Calculated properties

A neutral C vacancy in Y2CSe (space group P63/mmc) (32-atom cell, from the pure elements) was studied in HSE (remark: doubtful: it includes the strain energy of another functional's geometry), where its formation energy equals 1.45 eV.
Within HSE, CsTiTeSe (space group Cc) is found to have a volume of 40.3 Å3/atom.
Within r2SCAN+D3(BJ)-ATM, the (010) surface of In2TeMoO8 (space group Cmmm) (6.9 Å film) is found to have a theoretical energy gap of 1.13 eV.
Co₃Ga₂(1 1 0) surface (space group P4/mmm) (slab thickness = 7.9 Å) was studied in r²SCAN, where its density of states within about 0.2 eV of the Fermi energy equals 0.552 states/eV per atom, its spin polarization around the Fermi energy equals -23.15 % and its highest spin moment of any atom equals 2.182 μ_B.